{"compound": "Cd-substituted GaAlAs2 (P-4m2, 6.25% of Al atoms replaced, dopant density 6.8×10²⁰ cm⁻³)", "system": "ordered alloy, periodic array of neutral dopants, at the undoped r2SCAN lattice, site symmetry -42m", "method": "DFT (r2SCAN)", "remark": "not checked against measurements", "average bond length around Cd [Å]": 2.581, "distance of Cd from the ideal lattice position [Å]": 0.00, "average bond length of the replaced host atom before doping [Å]": 2.454}
{"compound": "SiGe (F-43m) with Cd on 6.25% of the Si sites (1.5×10²¹ cm⁻³)", "system": "ordered alloy, periodic array of neutral dopants, at the undoped r2SCAN lattice, site symmetry -43m", "method": "DFT (r2SCAN)", "remark": "not checked against measurements", "average bond length around Cd [Å]": 2.545, "distance of Cd from the ideal lattice position [Å]": 0.00, "average bond length of the replaced host atom before doping [Å]": 2.402}